V4C3 (space group Cmmm, No. 65)
functional: GGA-PBEsol
remark: without LO-TO splitting
highest optical phonon frequency at Γ: 769 cm⁻¹

W2Ti2CuAl3 (space group P4mm, No. 99)
functional: PET-MAD-S 1.6 (machine-learned potential)
remark: without LO-TO splitting
highest optical phonon frequency at Γ: 368 cm⁻¹

Hf3STe5 (space group P3m1, No. 156)
functional: rVV10
remark: without LO-TO splitting
highest optical phonon frequency at Γ: 251 cm⁻¹

In2Al2PAs3 (space group P3m1, No. 156)
functional: r²SCAN
remark: without LO-TO splitting
highest optical phonon frequency at Γ: 420 cm⁻¹